Calculations on Pb2Mg2SSe3 (space group P4mm) (at 4.5 GPa) with HSE06 yield a lattice constant a of 4.045 Å, a lattice constant c of 11.22 Å, a density of 6.622 g/cm³, a mean distance to the nearest neighbour of 2.641 Å, a shortest distance from S to its first shell of neighbours of 2.508 Å and a longest distance from S to its first shell of neighbours of 2.508 Å.

Calculations on Cu₂LuO₂ScSe₂ (space group P4mm, #99) (at 10 GPa) with HSE06 yield a lattice constant a of 3.676 Å, a lattice constant c of 8.381 Å, a density of 7.872 g/cm³, a mean distance to the nearest neighbour of 2.271 Å, a shortest distance from Lu to its first shell of neighbours of 2.171 Å and a longest distance from Lu to its first shell of neighbours of 2.171 Å.